Computed values

hexagonal HfOsAs (10$\bar{1}$0) (P$\bar{6}$2m, #189) (22.5 Å film) was studied in optB88-vdW, where its WF equals 4.03 eV.
Within PBEsol+SOC, the (100) facet of tetragonal plutonium(III) oxyfluoride (PuOF) (P4/nmm, #129) (7.8 Å film) (remark: doubtful) is found to have a WF of 2.41 eV.